- Rb2NbOCl5 [I4mm]: r²SCAN+rVV10 band gap pressure coefficient -75.2 meV/GPa, computed slope of Eg versus the natural logarithm of volume 1.31 eV, computed aV (lowest direct gap) 1.36 eV, bulk modulus (K) 17.4 GPa
- cubic Ag3PSe4 [P-43n, No. 218]: DFT-r2SCAN electron effective mass m* 0.17 m0
- monoclinic Pb(NH3)2Cl2 [C2/m, No. 12]: r²SCAN + SOC r2SCAN+SOC band gap 3.19 eV
- tetragonal LaCo2Al9 [I41/amd, No. 141]: DFT-r2SCAN width of the hyperbolic region 0.00 eV, mean imaginary part of the interband dielectric function from 800 to 2500 nm 49